When SrP3 (C2/m) is calculated with LAK, the median optical transition energy is 4.658 eV.